According to PBE+D3(BJ), a two-dimensional (2D) nanosheet of HfS4Sn [C2/m] (1L nanosheet) has a cleavage energy of 0.34 J m⁻². At the GGA-PBEsol level, MnVO3 [R3c] (remark: doubtful: two programs disagree under PBEsol) shows an average DOS within approximately ±0.4 eV of the Fermi level of 0.702 states/eV per atom. At the WC level, the (010) facet of CrO4Ti [Cmmm] (9.7 Å thick film) (remark: doubtful: it includes the strain energy of another functional's geometry) shows a surface energy σ of 0.73 J m⁻². According to PET-MAD-S 1.6 (machine-learned potential), a neutral selenium vacancy (V_Se) in a sheet of Se2Ta (in the selenium-rich limit, using a cell of 36 atoms) has an energy of formation of 1.93 eV. According to GGA-PBE, the (11-20) facet of ordered Hf0.5Ti0.5H2 [R-3m] (4.9 Å thick film) has a work function φ of 3.16 eV. At the MACE-MPA-0 (machine-learned potential) level, a neutral aluminum vacancy (V_Al) in AlO6ScY2 [R-3] (40-atom supercell, elemental reference states) shows an energy of formation of 11.09 eV. At the GGA-PBE level, a (11-20) film of MgBi (about 9 Å thick, with Zn for the outermost Mg) shows a work function φ of 3.94 eV. At the r2SCAN+D3(BJ) level, Ag4SSb4Se7 [R3m] (remark: doubtful: it includes the strain energy of another functional's geometry) shows an enthalpy of formation of -0.22 eV/atom. At the GGA-PBE level, ordered Ta1.5Nb0.5O5 [Pm] shows a unit cell dimension a of 6.859 Å, a b-axis length of 3.885 Å and a c-axis length of 7.738 Å. At the r²SCAN level, a (10-10) film of Hf (about 11 Å thick) shows an average DOS within approximately ±0.2 eV of the Fermi level of 1.231 states/eV per atom. According to optB88-vdW, a neutral tungsten-on-molybdenum antisite (W_Mo) in Mo2NbSe8W [P-6m2] (36-atom supercell, elemental reference states) (remark: doubtful: it includes the strain energy of another functional's geometry) has an energy of formation of 0.34 eV. At the GGA-PBE level, a neutral oxygen vacancy (V_O) in spinel Ga2O4Zn [Fd-3m] (supercell of 28 atoms) shows an average outward breathing displacement of the defect's nearest neighbours of -0.091 Å and a maximum displacement of a host atom from its unrelaxed position of 0.341 Å.